Simulation summary

DFT (PBE) gives ordered Ga<sub>0.5</sub>Al<sub>0.5</sub>As (No. 156) a theoretical density of 4.330 g/cc, an average nearest-neighbour interatomic distance of 2.482 angstrom, a lattice parameter a of 4.049 angstrom, a c-axis lattice parameter of 6.660 angstrom and an average As-site bond length (4 nearest neighbors) of 2.486 angstrom.